monoclinic P$_{4}$OS$_{4}$ (No. 4) by r2SCAN+D4 → magnetic moment 0.00 Bohr magnetons per atom
CaMn2F6 (C2/m), element: F, temperature: 800, vacancies: 2 by PET-OMat, by classical dynamics → log₁₀ D*(F) (value or upper bound, 800 K, 2% F vacancies, uMLIP MD) -5.93 cm²/s, log σ$_{ion}$ (or upper bound) for F from uMLIP MD at T = 800 K and 2% F-site vacancy concentration -0.63 S/cm, activation energy for F diffusion with 2% F vacancies from MD with a universal potential 0.63 eV
monoclinic Mg$_{2}$ZnN$_{2}$ (No. 9) by HSE06 → E$_{f}$ -0.47 eV per atom
orthorhombic LiSbS$_{2}$ (No. 62), gap: HSE06, wavelength: 589, thickness: 500 by r2SCAN+D4 with independent particles and HSE06's gap → independent-particle electronic dielectric constant 7.50